Simulation summary

Calculations on a surface Zn atom (bonded to 3 O, and to N of the adsorbate; 0.1 Å below the adsorbate-free surface's top heavy atom) beside the adsorbed product of the step SiH(NMe2)3 → SiH(NMe2)2* + NMe2* on pristine wurtzite ZnO(10-10) (at a coverage of 0.75/nm²) with PBEsol ΔSCF on r²SCAN+rVV10 geometries (remark: its lab check passed, but had no case like this; the product may have lower forms) yield an EB(Zn 2p3/2) − EB(substrate Zn 2p3/2) of 1.02 eV.